Calculated properties

Compound & Space group & Case & Functional & Remark & Vacuum work function [eV] \\
\hline
Nb4N5 & I4/m & (110) surface, 9.7 Å film & PBEsol & - & 3.57 \\
CmAs(001) surface & Fm-3m & 5.8 Å film & r2SCAN & - & 3.45 \\
FeAs$_4$(001) surface & C2/m & 13.9 Å film & r2SCAN & - & 4.93 \\
CoPt$_2$Cu(100) surface & I4/mmm & 5.7 Å film & vdW-DF-C09 & - & 5.14 \\
V$_5$Si(100) surface & Cmmm & 8.1 Å film & r2SCAN+D3(BJ) & - & 4.91 \\
In$_4$GeS$_3$(100) surface & I4/mmm & 13.9 Å film & r2SCAN & - & 4.13 \\
Pt$_2$NiCu$_3$(001) surface & I4$_1$/amd & 5.5 Å film & HSE06 & doubtful: the cells may be in different spin or electronic states, so their differences needn't come from the stated change & 4.80 \\
Sc$_3$P$_2$(010) surface & Pnma & 5.6 Å film & PBEsol & - & 3.50 \\
Y$_4$NbN$_5$(100) surface & I4 & 11.2 Å film & r2SCAN+SOC & - & 2.06 \\
Hf$_2$Mn$_3$Ga(10-10) surface & P6$_3$/mmc & 4.2 Å film & HSEsol & - & 4.22 \\
Co3Pt4Ni & I4/mmm & (100) surface, 9.4 Å film & HISS & - & 4.69 \\
MnFe3PtNi3 & P4mm & (110) surface, 5.5 Å film & r2SCAN & - & 4.64 \\
Ti$_4$AlSnC$_2$(11-20) surface & P-6m2 & 4.6 Å film & PBEsol & - & 3.67 \\
YRhIn & P-62m & (10-10) surface, 19.2 Å film & r2SCAN & - & 3.26 \\
AlSnS$_2$(100) surface & I4/mcm & 11.7 Å film & PBEsol & doubtful & 4.23 \\
Ni5Al & - & (010) film, about 11 Å thick ({110} on the underlying cubic axes) & PBEsol & - & 4.63 \\
WAlO$_4$(010) surface & Cmmm & 13.3 Å film & PBEsol & - & 5.14 \\
Mg$_2$SeI$_2$ & - & Se-site Cl in a sheet, 1 in 9 & PBEsol & - & 3.50 \\
TaPt$_5$ & - & thin (110)-oriented layer, about 14 Å thick ({311} on the underlying cubic axes), with Rh for the outermost Pt & r2SCAN & - & 4.88 \\
CaScSb(100) surface & I4/mmm & 8.9 Å film & PBEsol & - & 3.31 \\
ordered Ba$_{0.75}$Sr$_{0.25}$(001) surface & Cmcm & 6.8 Å film & r2SCAN & - & 2.36 \\
Ru2Co2CuAl5 & P4/mmm & (110) surface, 8.4 Å film & HSE06 & - & 4.82 \\
NaPdTl$_2$F$_6$(100) surface & I4/mmm & 8.9 Å film & PBEsol & - & 5.31 \\
AgRu(11-20) surface & R-3m & 9.5 Å film & r2SCAN & - & 4.30 \\